According to RPBE, W [Im-3m] (remark: not checked against measurements) has a (ħω_p)² of 53.0 eV². According to r²SCAN, Cu [Fm-3m] (remark: not checked against measurements) has a (ħω_p)² of 85.8 eV². At the RPBE level, L21 Cu2HfAl (remark: not checked against measurements) shows a (ħω_p)² of 30.7 eV². According to PBEsol, alpha-Pt2Si (remark: not checked against measurements) has an aa component of the squared intraband plasma frequency, (ħω_p,aa)² of 36.6 eV² and a squared Drude plasma frequency (ħω_p)² along c of 84.9 eV².